compound  symmetry  case  theory  d_min(F–X) in bulk, X = any neighboring atom, charge state -1 [Å]  Löwdin charge of F in the bulk, charge state -1 [e]
Ge  Fd-3m  interstitial F at the perfect screw dislocation, Burgers vector 1/2⟨110⟩, line along ⟨110⟩, core structure: glide set, reconstructed with a double period, one defect per 16.1 Å of line  r²SCAN  2.42  -0.58